First-principles data

* FeCoPdNi (space group No. 47): WC density of states within about 0.2 eV of the Fermi energy 0.697 states/eV per atom, degree of spin polarisation around EF -59.03 %, max. atomic spin moment ms 2.862 μB
* PtIrAlAs (space group No. 31), on the lattice of PtNiAlAs: DFT (PBE) density of states within about 0.2 eV of the Fermi energy 0.264 states/eV per atom
* TiMoN2 (space group No. 194), -2% biaxial strain in the (0001) plane: AM05 density of states within about 0.2 eV of the Fermi energy 0.566 states/eV per atom
* AgCu2Au (space group No. 156), +1.2% biaxial strain in the (10-10) plane: revPBE density of states within about 0.2 eV of the Fermi energy 0.303 states/eV per atom, average Fermi velocity 11.07 10⁵ m/s, average in-plane stress (tensile positive) 1.627 GPa
* LaS (space group No. 225), on the lattice of YS: r2SCAN+rVV10 density of states within about 0.2 eV of the Fermi energy 0.434 states/eV per atom, average Fermi velocity 8.703 10⁵ m/s
* MnP-type NiSi (space group Pnma), +2.4% biaxial strain in the (001) plane: WC density of states within about 0.2 eV of the Fermi energy 0.260 states/eV per atom
* PbH4 (space group Cmcm): RPBE density of states within about 0.2 eV of the Fermi energy 0.167 states/eV per atom
* ZnPt (space group No. 198): DFT (PBE) density of states within about 0.2 eV of the Fermi energy 0.401 states/eV per atom